crystal  case  theory  remark  barrier height referenced to the adsorbed state [eV]  transition-state energy relative to the separated reactants [eV]  reverse activation energy from the adsorbed products [eV]  overall energy barrier including desorption (largest rise from any state to a later one) [eV]
hydroxylated α-cristobalite SiO2(101) with 4.9 single silanols per nm²  reaction O-Fe(iPr-amd)* + NH3 → O-Fe(NH2)* + HiPr-amd (co-reactant's ligand exchange; following O-H* + Fe(iPr-amd)2 → O-Fe(iPr-amd)* + HiPr-amd; the grafted Fe is bonded to one O and one OH of the surface; iPr-amd = N,N'-diisopropylacetamidinato), surface supercell of 1.63 nm²  rev-vdW-DF2//r²SCAN+rVV10  r2SCAN+rVV10 missed its lab check on barriers  0.75  -0.08  0.25  1.78